DFT results

PBEsol run on AuTl2 [I4/mcm], (101) surface, 8.9 Å film finished: density of states within about 0.2 eV of the Fermi level = 0.406 states/eV per atom
revPBE run on Fe3Ga, (110) film, thickness of about 8 Å, with substitution of the outermost Fe by Ru finished: density of states within about 0.2 eV of the Fermi level = 0.963 states/eV per atom, spin polarisation near the Fermi level = -1.89 %, largest spin moment on one atom = 2.318 μB
PBEsol run on tetragonal CoPtNi [P4/nmm, No. 129], (100) surface, 6.6-Å-thick slab finished: density of states within about 0.2 eV of the Fermi level = 1.373 states/eV per atom, spin polarisation near the Fermi level = -66.34 %, largest spin moment on one atom = 1.938 μB
PBEsol run on TaSeTe [R3m], sheet, 1 layer finished: density of states within about 0.2 eV of the Fermi level = 0.947 states/eV per atom
r2SCAN run on cubic AuIn2 [Fm-3m, No. 225], (110) surface, 11.6-Å-thick slab (remark: doubtful) finished: density of states within about 0.2 eV of the Fermi level = 0.388 states/eV per atom
PBEsol run on LuLa, (11-20) film, thickness of about 11 Å, with substitution of the outermost La by Ca finished: density of states within about 0.2 eV of the Fermi level = 1.525 states/eV per atom
PBE run on Pd2InSb, (100) film, ≈8-Å-thick layer with the outermost In substituted by Al, indices in the ordered crystal's lattice basis finished: density of states within about 0.2 eV of the Fermi level = 0.416 states/eV per atom
PBEsol run on rhombohedral SrZrBi2 [R-3m, No. 166], (11-20) surface, 6.5-Å-thick slab finished: density of states within about 0.2 eV of the Fermi level = 0.911 states/eV per atom
PBE run on orthorhombic NbMo2 [Fmmm, No. 69], (100) surface, 6.4-Å-thick slab (remark: doubtful: the cells may differ in a second way, such as a distortion that only some of them made, so their differences needn't come from the stated change) finished: density of states within about 0.2 eV of the Fermi level = 1.416 states/eV per atom
PBEsol run on cubic MnZn [Pm-3m, No. 221] finished: density of states within about 0.2 eV of the Fermi level = 0.517 states/eV per atom, mean Fermi velocity = 3.066 10⁵ m/s, largest spin moment on one atom = 2.766 μB; vs lab value: Mn0.50Zn0.50 (alloy, β1, CsCl type, Pm-3m): ordered moment 3.4 μB (for Mn, canted, total Mn moment, neutron diffraction)
PBEsol run on orthorhombic TiNbGe2Si2 [F222, No. 22], (110) surface, 4.2-Å-thick slab finished: density of states within about 0.2 eV of the Fermi level = 0.476 states/eV per atom
PBE run on orthorhombic CoNi2Cu3 [Pmmm, No. 47], (110) surface, 4.1-Å-thick slab finished: density of states within about 0.2 eV of the Fermi level = 0.936 states/eV per atom, spin polarisation near the Fermi level = -62.87 %, largest spin moment on one atom = 1.922 μB
PBEsol run on hexagonal Be2Mn [P6_3/mmc, No. 194], (10-10) surface, 10.7-Å-thick slab (remark: doubtful) finished: density of states within about 0.2 eV of the Fermi level = 0.765 states/eV per atom
r2SCAN+rVV10 run on monoclinic Ta2VC3 [C2/c, No. 15], (010) surface, 13.9-Å-thick slab finished: density of states within about 0.2 eV of the Fermi level = 0.378 states/eV per atom
PBE run on ruthenium, (10-10) surface, 18.8-Å-thick slab finished: density of states within about 0.2 eV of the Fermi level = 1.104 states/eV per atom
PBE run on NaFeAs [P4/nmm] (remark: doubtful) finished: density of states within about 0.2 eV of the Fermi level = 0.528 states/eV per atom
LDA run on rhombohedral AgAl6 [R-3, No. 148], (11-20) surface, 7.5-Å-thick slab finished: density of states within about 0.2 eV of the Fermi level = 0.366 states/eV per atom
LDA run on MoSi2-type CuZr2 finished: density of states within about 0.2 eV of the Fermi level = 0.595 states/eV per atom, mean Fermi velocity = 4.195 10⁵ m/s
r2SCAN run on orthorhombic TiNbO4 [Cmmm, No. 65] finished: density of states within about 0.2 eV of the Fermi level = 0.582 states/eV per atom
r2SCAN+D3(BJ) run on copper, (111) surface, 16.5-Å-thick slab finished: density of states within about 0.2 eV of the Fermi level = 0.293 states/eV per atom
PBEsol run on TaNbN [P4/nmm], (100) surface, 6.2 Å film finished: density of states within about 0.2 eV of the Fermi level = 0.810 states/eV per atom
PBE run on rhombohedral HfZrC2 [R-3m, No. 166] finished: density of states within about 0.2 eV of the Fermi level = 0.144 states/eV per atom
PBE+D3(BJ) run on rhombohedral NbSSe [R3m, No. 160], sheet, N = 2 layers finished: density of states within about 0.2 eV of the Fermi level = 0.894 states/eV per atom
PBE run on trigonal Hf2TiN3 [P-3m1, No. 164] finished: density of states within about 0.2 eV of the Fermi level = 0.339 states/eV per atom
LDA run on orthorhombic AuCuSn2 [Imm2, No. 44], (010) surface, 10.7-Å-thick slab finished: density of states within about 0.2 eV of the Fermi level = 0.469 states/eV per atom
PBE run on aluminum, (110) film, thickness of about 10 Å, with substitution of the outermost Al by Co finished: density of states within about 0.2 eV of the Fermi level = 0.618 states/eV per atom
PBEsol run on trigonal TaWMoP3 [P3m1, No. 156], (11-20) surface, 6.5-Å-thick slab finished: density of states within about 0.2 eV of the Fermi level = 0.878 states/eV per atom
PBE run on orthorhombic TiCoCu2 [Pmmm, No. 47], (110) surface, 6.5-Å-thick slab finished: density of states within about 0.2 eV of the Fermi level = 0.970 states/eV per atom, spin polarisation near the Fermi level = -21.38 %, largest spin moment on one atom = 0.999 μB
PBE run on delta′-dititanium nitride [I4_1/amd, No. 141], (110) surface, 5.8-Å-thick slab finished: density of states within about 0.2 eV of the Fermi level = 1.008 states/eV per atom
PBE run on CrTe [Fm-3m], (001) surface, 17.2 Å film finished: density of states within about 0.2 eV of the Fermi level = 0.451 states/eV per atom, spin polarisation near the Fermi level = 97.16 %, largest spin moment on one atom = 3.801 μB
PBEsol run on PtSeTe [Cm], (010) surface, 7.8 Å film finished: density of states within about 0.2 eV of the Fermi level = 0.558 states/eV per atom
PBEsol run on trigonal TaWMo [P3m1, No. 156], (11-20) surface, 11.3-Å-thick slab finished: density of states within about 0.2 eV of the Fermi level = 0.665 states/eV per atom